Calculated properties

amorphous InGaZnO4 of low density (4.75 g/cm³), O atom (of those within 4 Å) whose 1s level changes most at an O vacancy (charge +2) by r2SCAN ΔSCF (remark: not checked against measurements; a learned potential made the glass; some sites aren't minima in HSE06; some sites include a lasting rearrangement of the glass) -> scatter (1σ) of the core-level O 1s binding-energy shift (over 36 sites) 0.35 eV